First-principles data

Compound & Functional & Result \\
\hline
(10$\bar{1}$3) grain boundary in Ru with a vacancy at the expanded site & r2SCAN & E$_{seg}$ per defect -0.201 eV; grain boundary energy 2.67 J/m^2; excess free volume 0.691 Å; RA product 0.6818 fΩ m² \\
Si hopping along Si³⁺-O-Si⁴⁺ at a Si(110)/SiO2 interface, model D (across 3: Si-O-Si 125°) & PET-MAD (a learned potential) & energy difference for the hop (final minus initial) 0.599 eV; diffusion barrier 1.27 eV \\
boron dopant replacing germanium at site 3 of atomic plane 4 (coordinated by 3 Ge and 1 Si) at the interface between Si$_{0.5}$Ge$_{0.5}$ and amorphous Ti$_{0.33}$(Si,Ge)0.67, sample 2 & r2SCAN (VASP, relaxed) & segregation energy ΔE$_{seg}$ vs. bulk 0.199 eV; electron injection barrier shift 0.657 eV; excess volume introduced by the dopant -13.4 Å^3 \\
a-Co$_{0.50}$Si$_{0.50}$/Si interface model 2 with P_Si in plane 4 (site 1, 4 Si in the first shell) & a tunnelling model on HSE06 (our DFT code, unrelaxed) & log10 of the specific contact resistance in Ω cm² -9.42 \\
a Σ5(310) grain boundary in Cu with C in hole 2 and its roomy atom taken out & LDA (SIESTA, unrelaxed, minimal basis) & RA product 1.278 fΩ m² \\
N-segregated Σ11(113) GB of Co (2× cell, interstitial position 1) & PET-OMATPES (a learned potential) & E$_{seg}$ per defect -0.587 eV; grain boundary energy 0.134 J/m^2; excess free volume 0.245 Å \\
atomic oxygen on the W(110) surface & the mean of r2SCAN and BEEF-vdW & O adsorption energy at 1/4 ML coverage -4.15 eV; E$_{ads}$(O) from 1/4 to 1/2 ML -4.08 eV; adsorption energy E$_{ads}$ of the O added between 1/2 and 1 ML -3.57 eV; wavenumber of the perpendicular mode of adsorbed O at 1/4 ML 506 cm^-1; E(swapped) − E(unswapped) for the top two layers under oxygen 0.00 eV/atom \\
O/Re(1 ML)/Pt(111) & r2SCAN (VASP, four layers) & O adsorption energy at 1/4 ML coverage -3.67 eV; E$_{ads}$(O) from 1/4 to 1/2 ML -3.48 eV; adsorption energy E$_{ads}$ of the O added between 1/2 and 1 ML -3.15 eV; work-function change Δφ at 1/4 monolayer -0.19 eV; wavenumber of the perpendicular mode of adsorbed O at 1/4 ML 507 cm^-1 \\
S_Ge substitutional defect with 4 Ti, 2 Ge and 1 Si neighbours in the a-Ti$_{0.50}$(Si,Ge)0.50 contact layer on Si$_{0.5}$Ge$_{0.5}$ (site 1 of sample 22) & r2SCAN (VASP, relaxed) & segregation energy ΔE$_{seg}$ vs. bulk -3.04 eV; electron injection barrier shift 0.0727 eV; excess volume introduced by the dopant -2.02 Å^3 \\
Na jump along Si(0)-Si(2+)-O in model A of the SiO$_2$/Si(001) interface (entry 12, with Si-Si bond length 2.33 Å and Si-O-Si bond angle 138°) & PET-MAD (a learned potential) & energy difference for the hop (final minus initial) -0.987 eV; diffusion barrier 0.0178 eV \\
O$_2$ on a clean Zn monolayer on Co(0001) & PET-MAD (a learned potential, free layers: 2, layers: 4) & energy barrier for O$_2$ dissociation 0.00 eV; O$_2$ adsorption energy (dissociative) -4.94 eV \\
O/Pt(111) system at an applied strain of -3% & HSE06 (VASP) & O adsorption energy at 1/4 ML coverage -0.665 eV; E$_{ads}$(O) from 1/4 to 1/2 ML 0.0367 eV; adsorption energy E$_{ads}$ of the O added between 1/2 and 1 ML 1.47 eV; work-function change Δφ at 1/4 monolayer 0.19 eV \\